Compound & Space group & System & Functional & Remark & Result \\
\hline
MnZnCo2Se4 & P-42m & - & revTPSS & doubtful: it includes the strain energy of another functional's geometry & formation energy -0.13 eV/atom \\
Zn$_6$CuZr$_2$ & P6/mmm, hexagonal & - & SG4 & without LO-TO splitting & highest zone-center phonon frequency 260 cm-1 \\
cubic Rb$_{2}$NaCaF$_{6}$ & Fm$\bar{3}$m, #225 & - & HSE & - & calculated band gap 0.00 eV \\
ZnRuNbHf & I4/mmm, tetragonal & +3.38% [001]/[110] shear strain & GGA-PBEsol & - & lowest optical phonon at the zone centre (negative if imaginary) 96.05 cm⁻¹ \\